Simulation summary

We ran HSE12s on a neutral vacancy on the Sb sublattice (V_Sb) (next to 3 Cu) in hexagonal CuNiSb2Sr2 [No. 187] (24-atom cell) (remark: doubtful) and found that its electronic DOS in a window of about ±0.4 eV centered on the Fermi energy is 0.191 states/eV per atom.